DFT results

| compound | space group | method | result |
|---|---|---|---|
| CdHg4Se2Te3 | R3m | r²SCAN | ΔHf -0.29 eV/atom |
| MnSe2 | Cmmm | r²SCAN | calculated Eg 0.00 eV |